With GGA-PBEsol, we obtain for substitutional nitrogen at the oxygen site in a monoclinic HfO2(010) capacitor with two Mo(110) electrodes and 5.6 extra oxygen atoms per nm² (d = 1.7 Å from the electrode's outermost plane, interface 1, 2 Hf + 1 Mo coordination, 9.4×10¹³ cm^-2) (remark: one site in one model; not checked against measurements) a formation energy at the electrode's Fermi level (against N2 molecules and O2 molecules) of 2.88 eV.

Calculations on La replacing Zr in the TiN(001)/m-ZrO2(010)/TiN(001) MIM stack (d = 2.7 Å from the electrode's outermost plane, interface 1, 1 N + 6 O coordination, 9.2×10¹³ cm^-2) with LAK (remark: one site in one model; not checked against measurements) yield a formation energy at the electrode's Fermi level (against double hcp La and hcp Zr) of 0.08 eV.

With r²SCAN, we obtain for interstitial O in a stack of amorphous SiO2 between Mo(110) electrodes with 1.8 more O per nm² (1.2 Å from the electrode's outer plane at interface 1, 8.9×10¹³ per cm²) (remark: one site in one model; not checked against measurements) a formation energy at the electrode's Fermi level (against O2 molecules) of -4.13 eV.

With LAK, we obtain for N_O in the Ru(0001)/a-Al2O3/Ru(0001) stack (d = 1.4 Å from the electrode's outermost plane, interface 1, 2 Al + 1 Ru coordination, 10.5×10¹³ cm^-2) (remark: one site in one model; the defect moves or rebonds away from this site; far spins add noise; not checked against measurements) a formation energy at the electrode's Fermi level (against N2 molecules and O2 molecules) of 2.65 eV.

With HSE, we obtain for the O vacancy in TiN(001)/a-HfO2/TiN(001) (N = 8.6×10¹³ cm⁻², a-HfO2 site coordinated to 3 Hf, 9.2 Å from the electrode's outermost plane at interface 1) (remark: one site in one model; includes a wider rearrangement of the stack; a lone defect's would differ; not checked against measurements) a formation energy at the electrode's Fermi level (against O2 molecules) of 5.91 eV, a scavenging energy to move this site's O into the electrode (negative if favourable) (between the electrode's inner atoms) of 7.57 eV, a scavenging energy to move this site's O into the electrode (negative if favourable) (in a vacancy of N that the electrode already has) of 1.88 eV and an energy to move this site's O to the nearer interface (negative if favourable) of 1.91 eV.

With GGA-PBEsol, we obtain for interstitial O in a stack of amorphous Al2O3 between TiN(001) electrodes with 5.2 more O per nm² (3.2 Å inside the electrode from interface 1, 8.6×10¹³ per cm²) (remark: one site in one model; not checked against measurements) a formation energy at the electrode's Fermi level (against O2 molecules) of 1.55 eV.

With HSE, we obtain for La on Hf's site in a stack of monoclinic HfO2(001) between TaC(001) electrodes (2.6 Å from the electrode's outer plane at interface 1, at a site bonded to 1 C + 5 O, 7.5×10¹³ per cm²) (remark: one site in one model; includes another atom's leaving its site; a hybrid's energy for a metal is a doubtful reference; not checked against measurements) a formation energy at the electrode's Fermi level (against double hcp La and hcp Hf) of -0.16 eV.

Calculations on interstitial H in a stack of orthorhombic Hf0.5Zr0.5O2 between W(001) electrodes with 6.0 more O per nm² (8.5 Å from the electrode's outer plane at interface 2, in the orthorhombic Hf0.5Zr0.5O2, 7.5×10¹³ per cm²) with HSE (remark: one site in one model; only one void was searched; not checked against measurements) yield a formation energy at the electrode's Fermi level (against H2 molecules) of 0.89 eV.

With r²SCAN, we obtain for Si_Hf in the Ti3AlC(001)/m-HfO2(001)/Ti3AlC(001) stack (2.9 Å from the electrode's outermost atomic layer at interface 1, bonded to 6 O, 7.5×10¹³ cm⁻²) (remark: one site in one model; far spins add noise; not checked against measurements) a formation energy at the electrode's Fermi level (against Si and hcp Hf) of 2.93 eV.

Calculations on interstitial Cl in a stack of orthorhombic Hf0.5Zr0.5O2 between TiN(111) electrodes with 5.6 more O per nm² (1.5 Å from the electrode's outer plane at interface 1, 6.3×10¹³ per cm²) with HSE (remark: one site in one model; the defect moves or rebonds away from this site; run without spin; not checked against measurements) yield a formation energy at the electrode's Fermi level (against Cl2 molecules) of 0.11 eV.

Calculations on interstitial H in a stack of amorphous Ta2O5 sandwiched between TiN(001) electrodes (5.7 Å from the electrode surface plane at interface 1, inside amorphous Ta2O5, 8.6×10¹³ cm⁻²) with LAK (remark: one site in one model; includes a wider rearrangement of the stack; only one void was searched; not checked against measurements) yield a formation energy at the electrode's Fermi level (against H2 molecules) of 0.26 eV.

With r²SCAN, we obtain for Al on Ti's site in a stack of amorphous HfO2 and amorphous SiO2 between TiN(001) electrodes with 1.7 more O per nm² (in the electrode's outer plane at interface 1 (with the amorphous HfO2), at a site bonded to 5 N + 1 O, 8.6×10¹³ per cm²) (remark: one site in one model; not checked against measurements) a formation energy at the electrode's Fermi level (against fcc Al and hcp Ti) of 1.44 eV.

Calculations on interstitial N in an amorphous SiO2 stack with Ru(0001) electrodes on both sides and 1.1 extra O per nm² (d = 1.0 Å from the electrode's outermost plane, interface 1, 10.5×10¹³ cm^-2) with HSE (remark: one site in one model; its own relaxation would lower it; run without spin; not checked against measurements) yield a formation energy at the electrode's Fermi level (against N2 molecules) of -1.41 eV.

With HSE, we obtain for La replacing Si in the TiN(001) / a-SiO2 / TiN(001) stack with 1.7 O atoms per nm² in excess (d = 2.9 Å from the electrode's outermost plane, interface 1, 1 N + 3 O coordination, 8.6×10¹³ cm^-2) (remark: one site in one model; the defect moves or rebonds away from this site; a hybrid's energy for a metal is a doubtful reference; not checked against measurements) a formation energy at the electrode's Fermi level (against double hcp La and Si) of -1.84 eV.

With HSE, we obtain for Al_Hf in the W(110)–m-HfO2(010)–W(110) capacitor stack (7-fold O-coordinated site in m-HfO2, 10.5 Å from the electrode's outermost plane at interface 1, 9.4×10¹³ cm⁻²) (remark: one site in one model; a hybrid's energy for a metal is a doubtful reference; not checked against measurements) a formation energy at the electrode's Fermi level (against fcc Al and hcp Hf) of 2.30 eV.

With HSE, we obtain for Si on Hf's site in a stack of monoclinic HfO2(010) between Pt(111) electrodes (3.2 Å from the electrode's outer plane at interface 1, in the monoclinic HfO2, at a site bonded to 7 O, 9.4×10¹³ per cm²) (remark: one site in one model; the defect moves or rebonds away from this site; run without spin; a hybrid's energy for a metal is a doubtful reference; not checked against measurements) a formation energy at the electrode's Fermi level (against Si and hcp Hf) of 2.69 eV.

With LAK, we obtain for N on O's site in a stack of amorphous Al2O3 between TaN(001) electrodes with 4.8 more O per nm² (8.8 Å from the electrode's outer plane at interface 1, in the amorphous Al2O3, at a site bonded to 3 Al, 8.0×10¹³ per cm²) (remark: one site in one model; a lone defect's would differ; not checked against measurements) a formation energy at the electrode's Fermi level (against N2 molecules and O2 molecules) of 4.36 eV.

Calculations on Mo on Al's site in a stack of amorphous Al2O3 between Mo(110) electrodes (2.3 Å from the electrode's outer plane at interface 1, at a site bonded to 4 O, 8.9×10¹³ per cm²) with LAK (remark: one site in one model; the defect moves or rebonds away from this site; includes another atom's leaving its site; includes a wider rearrangement of the stack; not checked against measurements) yield a formation energy at the electrode's Fermi level (against bcc Mo and fcc Al) of 2.56 eV.

With HSE, we obtain for an N vacancy in a stack of amorphous HfO2 between TaN(001) electrodes with 4.8 more O per nm² (in the electrode's outer plane at interface 1, at a site bonded to 1 Hf + 5 Ta, 8.0×10¹³ per cm²) (remark: one site in one model; includes a wider rearrangement of the stack; not checked against measurements) a formation energy at the electrode's Fermi level (against N2 molecules) of 2.08 eV.

Calculations on a vacancy on an O site in an W(110)/a-SiO2/W(110) stack enriched by 1.8 O atoms per square nanometre (d = 1.7 Å from the electrode's outermost plane, interface 1, 1 Si + 2 W coordination, 8.8×10¹³ cm^-2) with GGA-PBEsol (remark: one site in one model; not checked against measurements) yield a formation energy at the electrode's Fermi level (against O2 molecules) of 3.67 eV, a scavenging energy to move this site's O into the electrode (negative if favourable) (between the electrode's inner atoms) of 3.88 eV and an energy to move this site's O to the nearer interface (negative if favourable) of -0.55 eV.

With HSE, we obtain for O vacancy (V_O) in an MIM stack of amorphous Al2O3 with Pt(111) electrodes (N = 9.9×10¹³ cm⁻², a-Al2O3 site coordinated to 3 Al, 7.5 Å from the electrode's outermost plane at interface 1) (remark: one site in one model; includes another atom's leaving its site; includes a wider rearrangement of the stack; a lone defect's would differ; run without spin; not checked against measurements) a formation energy at the electrode's Fermi level (against O2 molecules) of 2.95 eV, a scavenging energy to move this site's O into the electrode (negative if favourable) (between the electrode's inner atoms) of 3.79 eV and an energy to move this site's O to the nearer interface (negative if favourable) of 2.14 eV.

Calculations on H interstitial in an Pt(111)-electroded amorphous ZrO2 stack (7.8 Å from the electrode surface plane at interface 2, inside amorphous ZrO2, 9.9×10¹³ cm⁻²) with r²SCAN (remark: one site in one model; includes a wider rearrangement of the stack; only one void was searched; not checked against measurements) yield a formation energy at the electrode's Fermi level (against H2 molecules) of -1.27 eV.

Calculations on an N vacancy in a TaN(001)-electrode stack of amorphous SiO2 holding 4.0 more O per nm² (depth in electrode 4.4 Å (from interface 1), coordination 6 Ta, sheet density 8.0×10¹³ cm⁻²) with HSE (remark: one site in one model; not checked against measurements) yield a formation energy at the electrode's Fermi level (against N2 molecules) of -0.13 eV.